DFT results

a-SiO<sub>2</sub> at a surface coverage of 4.1 OH/nm², reaction O-H* + Zr(NMe2)4 → O-Zr(NMe2)3* + HNMe2 (first ligand exchange), simulation cell of area 1.45 nm²
functional: r2SCAN+rVV10
remark: one patch of a glass that a learned potential made
ZPE correction to the pre-reaction adsorption energy: 0.01 eV

5-coordinate surface site on α-AlF<sub>3</sub>(01-12), ligand transfer F* + AlCl(CH3)2 → Cl* + AlF(CH3)2, which hands Cl to a top Al atom (originally bonded to 5 F; already with 2 Cl in place of as many F), cell area 1.92 nm²
functional: r2SCAN+rVV10
ZPE correction to the adsorption energy before reaction: 0.06 eV

otherwise H-passivated Si(001)-(2 × 1) surface, reaction In(CH3)3(g) → In(CH3)2* + CH3* (dissociative adsorption) at the two atoms of one dimer (bare Si and bare Si), simulation cell of area 2.36 nm²
functional: r2SCAN+rVV10
ZPE correction to the pre-reaction adsorption energy: 0.03 eV
zero-point correction to the reaction energy from the separated reactants to the product: 0.09 eV